First-principles data

bare Ru(0001) slab, surface Ru atom (bonded to 9 Ru, and to Sn of the adsorbate; level with the adsorbate-free surface's top heavy atom; one of 2 alike) beside intact adsorbed Sn(NMe2)4, adsorbed at a surface density of 0.99 × 10¹⁴ per cm² / r²SCAN ΔSCF on r²SCAN+rVV10 geometries (remark: its lab check passed, but had no case like this; partly dissociated, with a bond stretched by over 18%; at best metastable, as a reacted form is lower) / Ru 3d5/2 BE (vs. E$_F$, one-point calibration to experiment): 279.54 eV / XPS chemical shift of Ru 3d5/2 from the substrate component: -0.45 eV / Ru 3d5/2 initial-state shift vs. the substrate line: -0.41 eV / ΔBE_final(Ru 3d5/2) vs. substrate peak: -0.04 eV